Task: estimate the r2SCAN result for monoclinic Ba3Sr2CaSi2Cl4 (C2).
Answer: atomic volume 33.3 Å³/atom

Task: estimate the PBEsol result for tetragonal WPt2 (I4/mmm).
Answer: atomic volume 15.3 Å³/atom

Q: What does PET-OMAD-S (machine-learned potential) give for trigonal Ta2ZrTiN4 (P3m1)?
A: The atomic volume is 10.5 Å³/atom.

Task: estimate the r2SCAN result for NbRuNiAl (I-4m2).
Answer: atomic volume 14.0 Å³/atom